DFT results

Measurements on GaSe (ε, P-6m2) find a smallest direct gap of 2.03 eV (single crystal, 300 K, from excitonic lineshape fit to absorption edge, E perpendicular to c, optical absorption). Within GGA-PBE, GaSe (#58) is found to have a calculated least direct gap of 1.38 eV.
Within r2SCAN+rVV10, Mg$_{2}$AcRbS$_{4}$ (#166) is found to have a magnetic moment of 0.00 μB per atom.